Computed values

Nb2Ni intermetallic (I4/mcm, tetragonal) was studied in SevenNet-0 (machine-learned potential), where its lowest optical-branch frequency at the BZ center (negative for an imaginary mode) equals 85.72 cm^-1.

Within rVV10+U, Gd4P3Sb (Cmmm) is found to have a density of electronic states g(E) within roughly 0.2 eV on either side of the Fermi level of 0.129 states/eV per atom, a spin polarisation near the Fermi level of 13.18 % and a maximum site-projected spin moment of 6.866 μB.